Computed values

crystal; symmetry; case; theory; result
SrAl₂TiO₆; No. 123; on the lattice of SrAl2ZrO6; r2SCAN; "mean distance to the nearest neighbour 1.972 Å; mean distance from the Ti site to its 12 nearest neighbours 2.489 Å"
Mo2TeS3; Cm; +3% uniaxial strain along [001], other dimensions held; PBE+D3(BJ); "mean distance to the nearest neighbour 2.461 Å; shortest distance from Te to its first shell of neighbours 2.706 Å; longest distance from Te to its first shell of neighbours 2.725 Å"
MoCrO₆; No. 38; +3.6% biaxial strain in the (001) plane, other dimensions held; PBEsol; "mean distance to the nearest neighbour 1.694 Å; shortest distance from Cr to its first shell of neighbours 1.582 Å; longest distance from Cr to its first shell of neighbours 1.805 Å"
In₃GaSb₄; No. 160; +2.25% uniaxial strain along [0001], other dimensions held; PBE; "mean distance to the nearest neighbour 2.831 Å; shortest distance from In to its first shell of neighbours 2.863 Å; longest distance from In to its first shell of neighbours 2.912 Å"